Simulation summary

1. Zr3O (P6_322): DFT (PBEsol) (remark: doubtful: the average over energy may be far from the value at the Fermi level itself, and can even change the other way) density of states within about 0.2 eV of the Fermi level 0.701 states/eV per atom